Si dangling bond (backed by one Ge, one O and one Si) near the interface of HfO$_2$/SiO$_2$ on Si$_{0.5}$Ge$_{0.5}$(001) strained to Si, 0.4 Å into the Si0.5Ge0.5 from interface 4, the lower (001) face of Si0.5Ge0.5 against SiO2, total charge 0, reaction: Si-H + H′2 → Si-H′ + HH′ / HSE06 (remark: one path at one site in one model; this method missed its lab check) / forward energy barrier 2.31 eV
180° DW on (21-30) in wurtzite-type AgI, an IDB* with a kink every 2½ cells, whose step moves those kinks, at +3% biaxial strain across the polar axis / HSE06 on r2SCAN+rVV10 geometries (remark: not checked against measurements; the functionals may have ended in unlike forms of the wall) / domain wall energy 75.2 mJ/m²